Calculated properties

DFT-r2SCAN predicts that Cs2K2HgSb2 (space group R-3m) has a C13 of 6.87 GPa, a C33 of 30.73 GPa, a C44 of 1.34 GPa, a Poisson's ratio (Voigt–Reuss–Hill average) of 0.357, a polycrystalline P-wave velocity of 2.116 km/s and a polycrystalline shear wave velocity of 0.997 km/s.

DFT-PBEsol predicts that Y2Co2O5 (space group P42/m) has a C13 of 98.22 GPa, a C33 of 368.9 GPa, a C44 of 42.64 GPa, a maximum local spin moment of 0.884 Bohr magnetons, a Poisson's ratio (Voigt–Reuss–Hill average) of 0.331 and a polycrystalline P-wave velocity of 6.471 km/s.

DFT-PBEsol gives W2Co3Cu (space group R-3m) a C13 of 188.0 GPa, a C33 of 474.9 GPa, a C44 of 130.4 GPa, a maximum local spin moment of 0.390 Bohr magnetons, a Poisson's ratio (Voigt–Reuss–Hill average) of 0.291 and a polycrystalline P-wave velocity of 5.833 km/s.

DFT-r2SCAN predicts that TaCr4Al3 (space group P4/mmm) has a C13 of 84.84 GPa, a C33 of 245.4 GPa, a C44 of 126.0 GPa, a maximum local spin moment of 2.947 Bohr magnetons, a Poisson's ratio (Voigt–Reuss–Hill average) of 0.204 and a polycrystalline P-wave velocity of 6.327 km/s.

DFT-r2SCAN predicts that MgNdNi2P2 (space group P-3m1) (remark: doubtful: it relaxed to a cell whose proportions differ from the given one's by over 8%) has a C13 of 65.26 GPa, a C33 of 92.91 GPa, a C44 of 48.61 GPa, a maximum local spin moment of 3.078 Bohr magnetons, a Poisson's ratio (Voigt–Reuss–Hill average) of 0.284 and a polycrystalline P-wave velocity of 5.305 km/s.

DFT-r2SCAN predicts that PtCo4Ni3 (space group P3m1) has a C13 of 122.4 GPa, a C33 of 373.6 GPa, a C44 of 69.46 GPa, a maximum local spin moment of 1.988 Bohr magnetons, a Poisson's ratio (Voigt–Reuss–Hill average) of 0.309 and a polycrystalline P-wave velocity of 5.583 km/s.

DFT-HSE06 gives Ta2CrCu (space group P4/mmm) a C13 of 154.6 GPa, a C33 of 276.4 GPa, a C44 of 40.65 GPa, a Poisson's ratio (Voigt–Reuss–Hill average) of 0.383, a polycrystalline P-wave velocity of 4.560 km/s and a polycrystalline shear wave velocity of 1.987 km/s.

DFT-PBEsol predicts that NaLiPb2Cl6 (space group R3) has a C13 of 15.50 GPa, a C33 of 25.37 GPa, a C44 of 10.49 GPa, a Poisson's ratio (Voigt–Reuss–Hill average) of 0.334, a polycrystalline P-wave velocity of 2.763 km/s and a polycrystalline shear wave velocity of 1.379 km/s.

DFT-r2SCAN predicts that Cr3AlN2 (space group P63/mmc) has a C13 of 87.31 GPa, a C33 of 368.1 GPa, a C44 of 123.2 GPa, a maximum local spin moment of 2.540 Bohr magnetons, a Poisson's ratio (Voigt–Reuss–Hill average) of 0.207 and a polycrystalline P-wave velocity of 8.100 km/s.

DFT (LDA) gives Li5PSe (space group P4/mmm) a C13 of 27.90 GPa, a C33 of 72.66 GPa, a C44 of 51.13 GPa, a Poisson's ratio (Voigt–Reuss–Hill average) of 0.169, a polycrystalline P-wave velocity of 6.260 km/s and a polycrystalline shear wave velocity of 3.950 km/s.

DFT-PBEsol predicts that Mg2Sc2Co (space group I4/mmm) has a C13 of 53.14 GPa, a C33 of 52.43 GPa, a C44 of 48.65 GPa, a magnetocrystalline anisotropy energy (positive for an easy axis) of 0.001 meV atom⁻¹, a MCA energy density (+ easy axis, − easy plane) of 0.011 MJ/m³ and an orbital magnetic moment μ_L of the most magnetic species of 0.034 Bohr magnetons.

DFT-r2SCAN gives Sr2FeCuP2 (space group P-6m2) (remark: not the ground state) a C13 of 34.64 GPa, a C33 of 96.33 GPa, a C44 of 37.75 GPa, a maximum local spin moment of 2.928 Bohr magnetons, a Poisson's ratio (Voigt–Reuss–Hill average) of 0.235 and a polycrystalline P-wave velocity of 5.170 km/s.